Calculated properties

Q: What does r2SCAN+rVV10 give for the reaction La-O + CH3OH → La-OCH3 + H-O of one molecule with one La-O bond in La2Si2O7 glass (lanthanum–oxygen bond of 2.64 Å taken as representative, attacked lanthanum with 8 O neighbours, leaving oxygen bonded to 1 Si and 3 La at 94°, 98° and 113° to the bond, with the molecule nearby before it reacts) (remark: a learned potential made the glass; other bonds change too)?
A: The La(attacked)–O(leaving) distance is 2.68 Å, the La–O distance (attacked atom to the molecule's O) is 2.50 Å, the separation between the incoming molecule's O and the transferred H is 1.02 Å and the O(leaving)–H(transferred) distance is 3.94 Å.